V2AlC MAX phase (P63/mmc) was studied in rSCAN, where its electronic density of states near the Fermi level (within about 0.4 eV) equals 0.539 states/eV per atom.
An aluminum-on-tin substitution in CdSnSb₂ (R3m) (substitution level 1/7) was studied in PBEsol, where its electronic density of states near the Fermi level (within about 0.4 eV) equals 0.239 states/eV per atom.